Simulation summary

r²SCAN run on Co4Al (I4/m) finished: E_f = -0.12 eV per atom
r²SCAN run on RhIr3Ga4 (P4/mmm) finished: average Bader volume of Rh = 15.7 Å3, average Bader volume of Ir = 18.1 Å3, average Bader volume of Ga = 10.0 Å3
r²SCAN run on La2GaSi3 (Imm2) finished: dNN(Si–Si) = 2.34 Å, dNN(Ga–Si) = 2.40 Å, dNN(La–Si) = 3.11 Å
r²SCAN run on Sr2RhZn3Ga4 (P-4m2) finished: resistivity–mean free path product along the worst axis = 36.9 ×10⁻¹⁶ Ω m²
r2SCAN+U+rVV10 run on TlMoHBr6 (C2) finished: electron band mass = 20.00 m_e
r²SCAN run on Rb5AuO (C2/c) finished: Vzz at the O nucleus = -0.65 ×10²¹ V/m², O quadrupolar asymmetry parameter ηQ = 0.97, magnitude of CQ(O) = 0.401 MHz, maximum oxygen nuclear quadrupole resonance (NQR) frequency = 0.107 MHz
r²SCAN run on Sc5As2S (Pnma) finished: average QTAIM charge of Sc = 1.23 e, average QTAIM charge of As = -2.09 e, average QTAIM charge of S = -2.00 e
r²SCAN run on Zr4Ni3Al16 (P4/mmm) finished: wavelength of the reflectance dip = 390 nm, reflectivity at the dip = 48 %
r²SCAN run on Ca2Pt3Zn (R-3m) finished: spectral width of the hyperbolic regime = 0.00 eV, average interband dielectric loss factor ε″ over the 800–2500 nm band = 40
r2SCAN+SOC run on AcCuAsH (P3m1) finished: hole-band spin splitting = 0.00 meV, spin-orbit-induced spin splitting in the conduction band = 2 meV, conduction-band spin-splitting constant α = 0.23 eV Å
r²SCAN run on Pd8SnP2 (C2/m) finished: real part of the dielectric constant at a wavelength of 633 nm = -4.0, imaginary part of the dielectric function at 633 nm = 17
r2SCAN+rVV10 run on ZnRu(NH3)4(NO)(OH)Cl4 (Cmc21) finished: Vzz at the Zn nucleus = -2.39 ×10²¹ V/m², Zn quadrupolar asymmetry parameter ηQ = 0.23, magnitude of CQ(Zn) = 7.05 MHz, maximum zinc nuclear quadrupole resonance (NQR) frequency = 2.09 MHz, Vzz at the Ru nucleus = 6.75 ×10²¹ V/m², Ru quadrupolar asymmetry parameter ηQ = 0.06
r²SCAN run on Ba3Sr2Pt (Immm) finished: elastic tensor component C44 = 9.3 GPa, elastic tensor component C55 = 3.2 GPa, elastic tensor component C66 = 10.1 GPa
r²SCAN run on Pt3Ag2 (P-3m1) finished: ωp = 6.84 eV, root mean square (RMS) electron velocity on the Fermi surface = 6.35 ×10⁵ m/s, ρ0λ product = 7.75 ×10⁻¹⁶ Ω m², smallest intraband plasma frequency = 4.16 eV, plasma frequency along the direction where it is highest = 7.85 eV, resistivity × MFP along the best axis = 6.12 ×10⁻¹⁶ Ω m²
HSE run on C12H9Cl3N2Sn (P-1) finished: calculated band gap = 2.48 eV
r²SCAN run on Ca2SnN2 (Cmce) finished: Fermi-level density of states = 0.043 per eV per atom